At the r2SCAN shifted to the HSE06 gap level, Ho₂ZnS₂O₁₄Te₂ in P-1, triclinic (remark: 4f levels left out) shows a photon energy hν at the 1 per micron onset of direct absorption of 5.96 eV, a theoretical absorption onset energy minus bandgap of 0.13 eV, a photon energy hν at the 10 per micron onset of direct absorption of 5.98 eV, a coefficient of direct absorption for 589 nm light of 0.00 per μm and an ideal solar cell efficiency for a 0.5 μm thick absorber with direct absorption only of 0.0 %.

At the r2SCAN+U+rVV10 shifted to the HSE06 gap level, MnPbCaCl₆ in P-31c, trigonal shows a photon energy hν at the 1 per micron onset of direct absorption of 4.79 eV, a theoretical absorption onset energy minus bandgap of 0.08 eV, a photon energy hν at the 10 per micron onset of direct absorption of 4.99 eV, a coefficient of direct absorption for 589 nm light of 0.00 per μm and an ideal solar cell efficiency for a 0.5 μm thick absorber with direct absorption only of 0.0 %.

At the r2SCAN shifted to the HSE06 gap level, CsMoO₆P in Fddd, orthorhombic shows a photon energy hν at the 1 per micron onset of direct absorption of 4.38 eV, a theoretical absorption onset energy minus bandgap of 0.07 eV, a photon energy hν at the 10 per micron onset of direct absorption of 4.64 eV, a coefficient of direct absorption for 589 nm light of 0.00 per μm and an ideal solar cell efficiency for a 0.5 μm thick absorber with direct absorption only of 0.0 %.

According to r2SCAN+rVV10 shifted to the HSE06 gap, C₁₀H₁₀F₂O₆ in P-1, triclinic has a photon energy hν at the 1 per micron onset of direct absorption of 6.15 eV, a theoretical absorption onset energy minus bandgap of 0.05 eV, a photon energy hν at the 10 per micron onset of direct absorption of 6.16 eV, a coefficient of direct absorption for 589 nm light of 0.00 per μm and an ideal solar cell efficiency for a 0.5 μm thick absorber with direct absorption only of 0.0 %.